We ran DFT-r2SCAN on off-center Cl_Cu in CuAl [No. 12] (Cu 2a site, β = 125°) and found that its relaxation volume (240-site supercell) is 18.8 Å³, its distance from the defect atom to the nearest Al atom is 2.19 Å, its displacement of the Cl defect atom from the center of its site is 1.38 Å and its Bader charge of the Cl defect atom is -1.05 e. When an extra Al atom in amorphous SiO2 of low density (Fermi level at mid-gap) is calculated with PBEsol on r2SCAN geometries (remark: not checked against measurements; the glass is a bond-switching model; a higher charge may be more stable), the most stable charge state is 1 e. When an O vacancy binding two H atoms in amorphous In-Ga-Zn-O (In:Ga:Zn = 1:4:1) is calculated with DFT-HSE06 (remark: a learned potential made the glass; not checked against measurements), the standard deviation over sites of the reaction energy per H of filling the vacancy from H2 gas (charge 0 when empty and 0 when filled, Fermi level at the conduction band minimum) is 0.24 eV and the standard deviation over sites of the reaction energy per H of filling the vacancy from H2 gas (charge +2 when empty and 0 when filled, Fermi level at the conduction band minimum) is 0.24 eV. We ran r2SCAN-D4/SMD//B3LYP-D4 on H₃PO₄-induced Si–Si bond scission in the silicon model cluster Si(OH)₃–SiH₃ in the aqueous phase (explicit solvation by 3 further H2O, 1 mol dm⁻³ etchant, by an associative mechanism) (remark: this method missed its lab check) and found that its Gibbs energy of the reactant complex relative to the separated reactants (25 °C) is 11.1 kJ/mol, its Gibbs energy of the intermediate relative to the separated reactants (adduct, 25 °C) is 49.6 kJ/mol, its Gibbs energy of the second transition state relative to the separated reactants (Si-Si breaks and 3 H transfers, 25 °C) is 91.7 kJ/mol and its Gibbs energy of the product complex relative to the separated reactants (25 °C) is -95.0 kJ/mol. When the reaction Ni(tmeda)* → Ni(CH3N(CH2)CH2CH2N(CH3)CH3)* + H* on Ni/Si-terminated NiSi(111) (tmeda: tetramethylethylenediamine) is calculated with optB88-vdW//rev-vdW-DF2 (remark: the same calculation in rev-vdW-DF2 missed its lab check), the activation barrier from the adsorbed reactant is 1.44 eV. When the H⁻ + HOB(OH)B(O)OH⁺ (rearranged) ion-pair channel of gas-phase B₂(OH)₄ under electron impact (parent molecule: tetrahydroxydiboron) is calculated with B2GP-PLYP-D3(BJ)//ωB97X-D3(BJ) (remark: not checked against measurements), the thermochemical threshold energy at 0 K is 8.83 eV. We ran harmonic transition-state theory on optB88-vdW//rev-vdW-DF2 on the conversion of adsorbed CH₃OH and adsorbed chlorine into adsorbed CH₃O and adsorbed HCl on Rh(111) (remark: the same calculation in rev-vdW-DF2 missed its lab check on barriers; only an estimate, as no saddle converged) and found that its log10 of the forward rate constant in s⁻¹ (200 °C, per site at unit coverages) is -1.0, its log10 of the forward rate constant in s⁻¹ (300 °C, per site at unit coverages) is 1.5, its log10 of the forward rate constant in s⁻¹ (400 °C, per site at unit coverages) is 3.3 and its log10 of the backward rate constant in s⁻¹ (300 °C, per site at unit coverages) is 10.6. We ran rev-vdW-DF2 on the surface dissociation step CH₃C(CH)NCCH* + * → CH₃C(C)NCCH* + H* on Co/Si-terminated CoSi(100) (remark: this method missed its lab check) and found that its activation barrier from the adsorbed reactant is 1.28 eV. We ran r2SCAN-D4//PBE0-D3(BJ) on the gas-phase reaction Ti(OtBu)4 + SiH4 → TiH(OtBu)3 + SiH3(OtBu) (remark: not checked against measurements) and found that its reaction enthalpy at 298 K is 82.1 kJ/mol. When the O site occupied by Cl in a stack of amorphous Al₂O₃ between two TaN(001) contacts with an extra 4.8 O per nm² (site coordinated to 2 Al and 1 Ta, 2.0 Å from the electrode's surface plane at interface 1, 8.0×10¹³ cm⁻²) is calculated with DFT-PBEsol (remark: one site in one model; not checked against measurements), the formation energy at the electrode's Fermi level (against Cl2 molecules and O2 molecules) is 3.44 eV. When gaseous AlCl(NiPr2) (name: chloro(diisopropylamido)aluminium) is calculated with ωB97M-V//ωB97X-D3(BJ), the change in the cation's energy on relaxing from the neutral's geometry is -1.59 eV and the change in the anion's energy on relaxing from the neutral's geometry is -0.48 eV. We ran RPBE//rev-vdW-DF2 on splitting of MoO(C₂H₅)Cl₃* into co-products MoOCl₃* and C₂H₅* on the (110) face of molybdenum (remark: this method puts whole depositions too far uphill) and found that its reaction energy (each species adsorbed separately) is -0.87 eV.